Calculated properties

crystal; case; method; remark; Hf 4f7/2 relative binding energy (substrate line set to zero) [eV]
bare monoclinic-phase HfO2 (-111) substrate; "surface Hf atom (bonded to 5 O, and to N of the adsorbate; 1.1 Å below the adsorbate-free surface's top heavy atom) beside the adsorbed product of the step Hf(NMe2)3* → Hf(NMe2)2* + NMe2* (earlier: Hf(NMe2)4 dissociates at its bond to NMe2), surface coverage 0.76 nm⁻²"; HSE06 ΔSCF on r2SCAN+rVV10 geometries; "its lab check passed, but had no case like this; the product may have lower forms; less sure for a transition metal in a compound"; 0.00